Calculated properties

baddeleyite-type TiO₂(001) surface, thickness t = 5.0 Å
functional: DFT-PBE
average distance from each atom to its closest neighbor: 1.815 angstrom
distance between the top and bottom atomic planes of the slab: 4.211 angstrom
closest atom–atom distance: 1.781 angstrom

trigonal Hg₂SSe(11-20) surface in P3m1, No. 156, thickness t = 4.3 Å
functional: DFT-PBE
average distance from each atom to its closest neighbor: 2.514 angstrom
distance between the top and bottom atomic planes of the slab: 2.742 angstrom
closest atom–atom distance: 2.474 angstrom

orthorhombic ZrTiSi₄(110) surface in F222, No. 22, thickness t = 4.2 Å
functional: DFT-PBEsol
average distance from each atom to its closest neighbor: 2.463 angstrom
distance between the top and bottom atomic planes of the slab: 3.014 angstrom
closest atom–atom distance: 2.390 angstrom

tetragonal Zr₂Si(101) surface in I4/mcm, No. 140, thickness t = 6.2 Å
functional: DFT-PBEsol
average distance from each atom to its closest neighbor: 2.703 angstrom
distance between the top and bottom atomic planes of the slab: 4.588 angstrom
closest atom–atom distance: 2.633 angstrom

monoclinic CoPtSi₂(001) surface in P2₁, No. 4, thickness t = 14.1 Å
functional: DFT-PBEsol
average distance from each atom to its closest neighbor: 2.341 angstrom
distance between the top and bottom atomic planes of the slab: 13.19 angstrom
closest atom–atom distance: 2.247 angstrom

trigonal PtSTe(11-20) surface in P3m1, No. 156, thickness t = 9.6 Å
functional: DFT-PBE
average distance from each atom to its closest neighbor: 2.446 angstrom
distance between the top and bottom atomic planes of the slab: 8.045 angstrom
closest atom–atom distance: 2.285 angstrom

TiSiO4 in Cmmm, (010) surface, 9.4 Å film
functional: DFT (LDA)
average distance from each atom to its closest neighbor: 1.804 angstrom
distance between the top and bottom atomic planes of the slab: 8.555 angstrom
closest atom–atom distance: 1.698 angstrom

hexagonal ZrN(10-10) surface in P6₃/mmc, No. 194, thickness t = 5.5 Å
functional: DFT-PBEsol
average distance from each atom to its closest neighbor: 2.189 angstrom
distance between the top and bottom atomic planes of the slab: 3.927 angstrom
closest atom–atom distance: 2.167 angstrom

trigonal Be₂GaTi₃(10-10) surface in P-3m1, No. 164, thickness t = 7.3 Å
functional: DFT-PBEsol
average distance from each atom to its closest neighbor: 2.455 angstrom
distance between the top and bottom atomic planes of the slab: 5.723 angstrom
closest atom–atom distance: 2.390 angstrom

tetragonal GaAl₂As₃(100) surface in I-4m2, No. 119, thickness t = 8.0 Å
functional: DFT-PBEsol
average distance from each atom to its closest neighbor: 2.443 angstrom
distance between the top and bottom atomic planes of the slab: 6.564 angstrom
closest atom–atom distance: 2.430 angstrom

rhombohedral In₄NP₃(11-20) surface in R3m, No. 160, thickness t = 8.1 Å
functional: DFT-PBE
average distance from each atom to its closest neighbor: 2.395 angstrom
distance between the top and bottom atomic planes of the slab: 6.916 angstrom
closest atom–atom distance: 2.102 angstrom

orthorhombic Ti₂Mo₂CN₃(100) surface in Imm2, No. 44, thickness t = 4.3 Å
functional: DFT-PBEsol
average distance from each atom to its closest neighbor: 2.044 angstrom
distance between the top and bottom atomic planes of the slab: 2.807 angstrom
closest atom–atom distance: 1.974 angstrom

trigonal Ge₂Al₂S₅ in P-3m1, No. 164, 2D form, 2-layer
functional: rev-vdW-DF2
average distance from each atom to its closest neighbor: 2.519 angstrom
out-of-plane distance between the outermost atoms: 27.10 angstrom
mean interlayer spacing ⟨d⟩: 15.12 angstrom

tetragonal BaMgGe(100) surface in P4/nmm, No. 129, thickness t = 9.3 Å
functional: DFT-PBEsol
average distance from each atom to its closest neighbor: 2.935 angstrom
distance between the top and bottom atomic planes of the slab: 7.140 angstrom
closest atom–atom distance: 2.706 angstrom

cubic AuCd₃(111) surface in Pm-3m, No. 221, thickness t = 7.4 Å
functional: DFT-PBEsol
average distance from each atom to its closest neighbor: 2.971 angstrom
distance between the top and bottom atomic planes of the slab: 5.264 angstrom
closest atom–atom distance: 2.959 angstrom

orthorhombic HfPtGe₂(100) surface in Pmn2₁, No. 31, thickness t = 7.6 Å
functional: DFT-PBEsol
average distance from each atom to its closest neighbor: 2.595 angstrom
distance between the top and bottom atomic planes of the slab: 6.090 angstrom
closest atom–atom distance: 2.419 angstrom

rhombohedral CdHgSSe(11-20) surface in R3m, No. 160, thickness t = 8.6 Å
functional: DFT-PBE
average distance from each atom to its closest neighbor: 2.560 angstrom
distance between the top and bottom atomic planes of the slab: 7.190 angstrom
closest atom–atom distance: 2.510 angstrom

Cu2TlS2 in I4/mmm, (101) surface, 10.7 Å film
functional: DFT-PBEsol
average distance from each atom to its closest neighbor: 2.436 angstrom
distance between the top and bottom atomic planes of the slab: 9.882 angstrom
closest atom–atom distance: 2.181 angstrom

hexagonal HfSi(11-20) surface in P6₃/mmc, No. 194, thickness t = 5.6 Å
functional: DFT-PBE
average distance from each atom to its closest neighbor: 2.645 angstrom
distance between the top and bottom atomic planes of the slab: 3.732 angstrom
closest atom–atom distance: 2.617 angstrom

hexagonal LaRu₃SiSb(11-20) surface in P-6m2, No. 187, thickness t = 8.6 Å
functional: DFT-PBEsol
average distance from each atom to its closest neighbor: 2.574 angstrom
distance between the top and bottom atomic planes of the slab: 8.023 angstrom
closest atom–atom distance: 2.361 angstrom

monoclinic Al₂PSb(010) surface in Cm, No. 8, thickness t = 4.1 Å
functional: DFT-PBE
average distance from each atom to its closest neighbor: 2.399 angstrom
distance between the top and bottom atomic planes of the slab: 3.187 angstrom
closest atom–atom distance: 2.305 angstrom

orthorhombic CrNiTe₂(010) surface in Imm2, No. 44, thickness t = 11.4 Å
functional: DFT-PBE
average distance from each atom to its closest neighbor: 2.626 angstrom
distance between the top and bottom atomic planes of the slab: 11.13 angstrom
closest atom–atom distance: 2.580 angstrom

orthorhombic TaNbN₂(100) surface in Imm2, No. 44, thickness t = 8.7 Å
functional: DFT-PBEsol
average distance from each atom to its closest neighbor: 2.106 angstrom
distance between the top and bottom atomic planes of the slab: 7.072 angstrom
closest atom–atom distance: 1.977 angstrom

tetragonal NaLaO₂(001) surface in I4₁/amd, No. 141, thickness t = 11.4 Å
functional: DFT-PBEsol
average distance from each atom to its closest neighbor: 2.373 angstrom
distance between the top and bottom atomic planes of the slab: 8.470 angstrom
closest atom–atom distance: 2.299 angstrom